[r²SCAN+rVV10//rev-vdW-DF2] dissociation of adsorbed CH3CCHC into adsorbed CH2CCHC and H on Rh(100) (remark: not checked against measurements): reaction energy (each species adsorbed separately) = -0.29 eV